First-principles data

Q: What does PBEsol give for Fe1 Ni4 Se8 Y1 (F-43m) (under an applied pressure of 6 GPa)?
A: The D(E) averaged from about 0.4 eV below to about 0.4 eV above EF is 0.703 states/eV per atom, the DOS spin polarization near EF is -15.88 % and the maximum local spin moment is 2.575 μB.

Task: estimate the vdW-DF-C09 result for TiMo2ReS8 (Imm2) (+0.5% uniaxial strain along [100]).
Answer: D(E) averaged from about 0.4 eV below to about 0.4 eV above EF 0.187 states/eV per atom, strain energy per atom 0.264 meV/atom and uniaxial stress (tension positive) 1.006 GPa

Task: estimate the SCAN result for C5 Nb5 Ta1 (Cm).
Answer: D(E) averaged from about 0.4 eV below to about 0.4 eV above EF 0.333 states/eV per atom

Task: estimate the rev-vdW-DF2 result for MoReS4 (P-3m1).
Answer: D(E) averaged from about 0.4 eV below to about 0.4 eV above EF 0.469 states/eV per atom

Task: estimate the LAK result for Hf2SiGeTe8 (Pmmm).
Answer: D(E) averaged from about 0.4 eV below to about 0.4 eV above EF 0.529 states/eV per atom

Task: estimate the PBE+D3(BJ) result for Nb2 Re2 Se7 Te1 (Pm) (-3% isotropic strain within the (001) plane).
Answer: D(E) averaged from about 0.4 eV below to about 0.4 eV above EF 0.510 states/eV per atom, strain energy per atom 24.16 meV/atom and average in-plane stress (tensile positive) -6.207 GPa

Task: estimate the PBE result for B3 Co4 (C2/c) (+0.5% axial strain in the [001] direction).
Answer: D(E) averaged from about 0.4 eV below to about 0.4 eV above EF 0.949 states/eV per atom, DOS spin polarization near EF -24.83 %, maximum local spin moment 0.329 μB, strain energy per atom 0.150 meV/atom and uniaxial stress (tension positive) 1.162 GPa

Task: estimate the LDA result for Fe1 Mn1 Sb1 (P4/nmm) (fixed MnFeAs cell).
Answer: D(E) averaged from about 0.4 eV below to about 0.4 eV above EF 1.220 states/eV per atom and maximum local spin moment 1.626 μB

Task: estimate the PBE result for WMoAl10 (P312) (-2% biaxial strain in the (10-10) plane).
Answer: D(E) averaged from about 0.4 eV below to about 0.4 eV above EF 0.193 states/eV per atom, strain energy per atom 11.18 meV/atom and average in-plane stress (tensile positive) -5.951 GPa

Q: What does PBE give for Li2 Ni3 O8 Sb1 (R-3m) (+4.5% biaxial strain parallel to (0001), zero out-of-plane strain)?
A: The D(E) averaged from about 0.4 eV below to about 0.4 eV above EF is 0.395 states/eV per atom, the DOS spin polarization near EF is 93.25 % and the maximum local spin moment is 0.775 μB.

Q: What does rev-vdW-DF2 give for V2WN3 (P-62c) (remark: doubtful)?
A: The D(E) averaged from about 0.4 eV below to about 0.4 eV above EF is 0.372 states/eV per atom.

Task: estimate the r2SCAN result for C2 N2 Nb3 Ti1 (P3m1) (+0.5% isotropic strain within the (0001) plane).
Answer: D(E) averaged from about 0.4 eV below to about 0.4 eV above EF 0.476 states/eV per atom, strain energy per atom 1.051 meV/atom and average in-plane stress (tensile positive) 3.254 GPa

Q: What does optB88-vdW give for Al8 Co4 Ni1 Pt2 Ti1 (Imm2) (+2% isotropic strain within the (001) plane)?
A: The D(E) averaged from about 0.4 eV below to about 0.4 eV above EF is 0.545 states/eV per atom.

Task: estimate the rSCAN result for B3 Ga3 N4 P2 (P3m1).
Answer: D(E) averaged from about 0.4 eV below to about 0.4 eV above EF 0.225 states/eV per atom

Q: What does PBE give for Co1 Ru11 (Pmm2)?
A: The D(E) averaged from about 0.4 eV below to about 0.4 eV above EF is 0.935 states/eV per atom and the DOS spin polarization near EF is -0.06 %.

Task: estimate the PBE result for Co1 Ga3 (P4_2/mnm) (remark: doubtful: the average over energy may be far from the value at the Fermi level itself, and can even change the other way).
Answer: D(E) averaged from about 0.4 eV below to about 0.4 eV above EF 0.391 states/eV per atom